| crystal | symmetry | case | method | remark | result |
|---|---|---|---|---|---|
| Pb₃CdSSe₃ | P4mm, no. 99 | biaxially strained by -1% in the (001) plane | WC | - | elastic strain energy 2.508 meV/atom; average in-plane stress (σ_xx + σ_yy)/2 (tensile > 0) -1.528 GPa |
| CuCr₅Se₈ | F4̄3m, no. 216 | biaxially strained by +2.4% in the (001) plane | MACE-MPA-0 (machine-learned potential) | - | elastic strain energy 5.488 meV/atom; average in-plane stress (σ_xx + σ_yy)/2 (tensile > 0) 1.714 GPa |
| In₅GaAs₂Sb₄ | Cm, no. 8 | biaxially strained by -0.5% in the (010) plane | GGA-PBEsol | - | elastic strain energy 0.432 meV/atom; average in-plane stress (σ_xx + σ_yy)/2 (tensile > 0) -0.416 GPa |
| beta-Sn | I41/amd | +2.4% uniaxial strain along [001], other dimensions held | GFN1-xTB (tight binding) | - | elastic strain energy 11.04 meV/atom; uniaxial tensile stress (negative in compression) 6.036 GPa |
| Cr3Si-type V₃Ni | - | biaxially strained by +1.2% in the (001) plane | MACE-MPA-0 (machine-learned potential) | - | elastic strain energy 3.131 meV/atom; average in-plane stress (σ_xx + σ_yy)/2 (tensile > 0) 3.200 GPa |
| BaBi2Al2O7 | R32 | -1% uniaxial strain along [0001] | r²SCAN | - | elastic strain energy 0.525 meV/atom; uniaxial tensile stress (negative in compression) -0.738 GPa |
| SrMoO3 | Imma | +0.75% uniaxial strain along [001] | r²SCAN | - | elastic strain energy 0.402 meV/atom; uniaxial tensile stress (negative in compression) 1.495 GPa |
| MoO₃ | Cmcm, no. 63 | uniaxial strain ∥ [010]: -0.5% | BEEF-vdW | doubtful: it relaxed to a cell whose proportions differ from the given one's by over 8% | elastic strain energy 0.110 meV/atom; uniaxial tensile stress (negative in compression) -0.109 GPa |
| In₃AlGaP₂As₃ | Pm, no. 6 | uniaxial strain ∥ [001]: -1.6% | PET-OMAD-S (machine-learned potential) | - | elastic strain energy 1.997 meV/atom; uniaxial tensile stress (negative in compression) -1.605 GPa |
| NbP₂ | C2/m, no. 12 | biaxially strained by -1% in the (010) plane | PET-MAD-S 1.6 (machine-learned potential) | - | elastic strain energy 3.787 meV/atom; average in-plane stress (σ_xx + σ_yy)/2 (tensile > 0) -3.874 GPa |
| delta′-Ti₂N | - | uniaxial strain ∥ [001]: -1.2% | PET-MAD-S 1.6 (machine-learned potential) | - | elastic strain energy 1.584 meV/atom; uniaxial tensile stress (negative in compression) -3.241 GPa |
| TeAsI | P2₁/m, no. 11 | biaxially strained by -1.2% in the (100) plane | PET-OMat-S+D3(BJ) (machine-learned potential) | - | elastic strain energy 1.651 meV/atom; average in-plane stress (σ_xx + σ_yy)/2 (tensile > 0) -0.696 GPa |